Simulation summary

We ran r2SCAN+rVV10//rev-vdW-DF2 on the reaction N2H4* → NH2NH* + H* on Mo(110) precovered with 3.6 Br per nm² (1.12 nm² cell) (remark: not checked against measurements) and found that its reaction energy (each species adsorbed separately) is -1.10 eV. When the reaction BHN(C(CH3)(NCH3))(CH3)* → Me-amd* + BH* on Ru(10-15) (Me-amd: N,N'-dimethylacetamidinate) is calculated with RPBE//rev-vdW-DF2 (remark: not checked against measurements; a bond is so stretched that an adsorbate may be little more than its pieces), the reaction energy (each species adsorbed separately) is -0.12 eV.